Computed values

1. orthorhombic indium sesquiselenide [Imm2], at 600 K: r2SCAN+rVV10 median phonon mean free path for heat conduction 7.2 nm, median group velocity of heat-carrying phonons 1.4 km s⁻¹, median heat-carrier lifetime 5.8 ps
2. orthorhombic silicon(IV) sulfide, at 300 K: r2SCAN+rVV10 median phonon mean free path for heat conduction 29 nm, median group velocity of heat-carrying phonons 6.6 km s⁻¹, median heat-carrier lifetime 4.9 ps
3. MgCdO2 [Cm], at 300 K: DFT-r2SCAN median phonon mean free path for heat conduction 60 nm, median group velocity of heat-carrying phonons 2.9 km s⁻¹, median heat-carrier lifetime 24 ps
4. trigonal V2O2(CN2) [P-3m1], at 600 K: DFT-r2SCAN median phonon mean free path for heat conduction 5.7 nm, median group velocity of heat-carrying phonons 3.8 km s⁻¹, median heat-carrier lifetime 1.3 ps
5. orthorhombic lithium aluminum diselenide [Pna21], at 300 K: DFT-r2SCAN median phonon mean free path for heat conduction 160 nm, median group velocity of heat-carrying phonons 2.2 km s⁻¹, median heat-carrier lifetime 62 ps
6. monoclinic Pr2Te4O11 [C2/c], at 600 K: DFT-r2SCAN median phonon mean free path for heat conduction 12 nm, median group velocity of heat-carrying phonons 2.2 km s⁻¹, median heat-carrier lifetime 4.8 ps
7. tetragonal MgTiNi2Bi2 [I-42d], at 600 K: DFT-r2SCAN median phonon mean free path for heat conduction 28 nm, median group velocity of heat-carrying phonons 2.2 km s⁻¹, median heat-carrier lifetime 11 ps
8. cubic elemental rhodium [Fm-3m], at 300 K: DFT-r2SCAN median phonon mean free path for heat conduction 44 nm, median group velocity of heat-carrying phonons 2.3 km s⁻¹, median heat-carrier lifetime 15 ps
9. orthorhombic Sr3AlAs3 [Cmce], at 300 K: r2SCAN+rVV10 median phonon mean free path for heat conduction 32 nm, median group velocity of heat-carrying phonons 2.2 km s⁻¹, median heat-carrier lifetime 12 ps
10. monoclinic NaHoP2O7 [P21/c], at 300 K: DFT-r2SCAN median phonon mean free path for heat conduction 9.6 nm, median group velocity of heat-carrying phonons 2.3 km s⁻¹, median heat-carrier lifetime 4.3 ps
11. tetragonal Mn2Ga5 [P4/mbm], at 300 K: DFT-r2SCAN median phonon mean free path for heat conduction 8.6 nm, median group velocity of heat-carrying phonons 2.0 km s⁻¹, median heat-carrier lifetime 4.2 ps
12. tetragonal sodium aluminum dioxide [P41212], at 600 K: DFT-r2SCAN median phonon mean free path for heat conduction 11 nm, median group velocity of heat-carrying phonons 3.7 km s⁻¹, median heat-carrier lifetime 2.0 ps
13. LiMnPO4 [Cmcm], at 300 K: r2SCAN+U median phonon mean free path for heat conduction 19 nm, median group velocity of heat-carrying phonons 3.4 km s⁻¹, median heat-carrier lifetime 5.1 ps
14. Dy3CuSnSe7 [P63], at 300 K: DFT-r2SCAN median phonon mean free path for heat conduction 11 nm, median group velocity of heat-carrying phonons 1.5 km s⁻¹, median heat-carrier lifetime 6.3 ps
15. hexagonal Na6MnS4 [P63mc], at 300 K: DFT-r2SCAN median phonon mean free path for heat conduction 16 nm, median group velocity of heat-carrying phonons 2.4 km s⁻¹, median heat-carrier lifetime 6.4 ps
16. hexagonal potassium enneahydridorhenate [P-62m], at 300 K: DFT-r2SCAN median phonon mean free path for heat conduction 15 nm, median group velocity of heat-carrying phonons 1.7 km s⁻¹, median heat-carrier lifetime 8.3 ps
17. rhombohedral Zn4MnSe5 [R3m], at 300 K: DFT-r2SCAN median phonon mean free path for heat conduction 110 nm, median group velocity of heat-carrying phonons 2.1 km s⁻¹, median heat-carrier lifetime 45 ps
18. hexagonal platinum disulphide [P63mc], at 600 K: r2SCAN+rVV10 median phonon mean free path for heat conduction 120 nm, median group velocity of heat-carrying phonons 3.0 km s⁻¹, median heat-carrier lifetime 28 ps
19. CrSe2 [R3m], at 300 K: r2SCAN+rVV10 median phonon mean free path for heat conduction 92 nm, median group velocity of heat-carrying phonons 2.6 km s⁻¹, median heat-carrier lifetime 28 ps
20. alpha-B [R-3m], at 300 K: DFT-r2SCAN median phonon mean free path for heat conduction 250 nm, median group velocity of heat-carrying phonons 8.8 km s⁻¹, median heat-carrier lifetime 30 ps
21. C54 titanium digermanide, at 600 K: DFT-r2SCAN median phonon mean free path for heat conduction 17 nm, median group velocity of heat-carrying phonons 3.1 km s⁻¹, median heat-carrier lifetime 5.4 ps
22. orthorhombic gallium antimonate [Cmmm], at 600 K: DFT-r2SCAN median phonon mean free path for heat conduction 23 nm, median group velocity of heat-carrying phonons 4.0 km s⁻¹, median heat-carrier lifetime 5.3 ps
23. In3AlSb4 [P-43m], at 600 K: r2SCAN+rVV10 median phonon mean free path for heat conduction 97 nm, median group velocity of heat-carrying phonons 1.9 km s⁻¹, median heat-carrier lifetime 55 ps
24. triclinic TlRe3Se4Cl2 [P-1], at 300 K: r2SCAN+rVV10 median phonon mean free path for heat conduction 14 nm, median group velocity of heat-carrying phonons 1.3 km s⁻¹, median heat-carrier lifetime 10 ps
25. orthorhombic Hf2ZrN4 [Cmcm], at 600 K: DFT-r2SCAN median phonon mean free path for heat conduction 6.5 nm, median group velocity of heat-carrying phonons 2.9 km s⁻¹, median heat-carrier lifetime 2.5 ps
26. monoclinic Ba2SrIn2As4 [C2/m], at 300 K: r2SCAN+rVV10 median phonon mean free path for heat conduction 23 nm, median group velocity of heat-carrying phonons 1.8 km s⁻¹, median heat-carrier lifetime 12 ps
27. Fe13Ge3 [Pm-3m], at 600 K: DFT-r2SCAN median phonon mean free path for heat conduction 4.4 nm, median group velocity of heat-carrying phonons 3.1 km s⁻¹, median heat-carrier lifetime 1.4 ps
28. monoclinic MgGeB2O6 [C2/c], at 600 K: DFT-r2SCAN median phonon mean free path for heat conduction 31 nm, median group velocity of heat-carrying phonons 5.0 km s⁻¹, median heat-carrier lifetime 5.3 ps
29. InAsO4 [I41/amd], at 300 K: DFT-r2SCAN median phonon mean free path for heat conduction 19 nm, median group velocity of heat-carrying phonons 3.0 km s⁻¹, median heat-carrier lifetime 5.3 ps
30. RbDyS2 [R-3m], at 300 K: r2SCAN+rVV10 median phonon mean free path for heat conduction 28 nm, median group velocity of heat-carrying phonons 2.0 km s⁻¹, median heat-carrier lifetime 14 ps
31. VPt8 [I4/mmm], at 300 K: DFT-r2SCAN median phonon mean free path for heat conduction 12 nm, median group velocity of heat-carrying phonons 1.8 km s⁻¹, median heat-carrier lifetime 5.8 ps
32. monoclinic La3YFe4O12 [Pm], at 300 K: r2SCAN+U median phonon mean free path for heat conduction 62 nm, median group velocity of heat-carrying phonons 3.2 km s⁻¹, median heat-carrier lifetime 15 ps